Simulation summary

Compound	Space group	Case	Theory	Result
SrRuGe	P4/nmm	(001) surface	the study of adsorption in the RPA (on RPBE's orbitals and structures)	energy of CO on one atom less that at its best other site, in the RPA 0.11 eV
VTi₄Ge₃	No. 140	-	r²SCAN	formation energy -0.69 eV per atom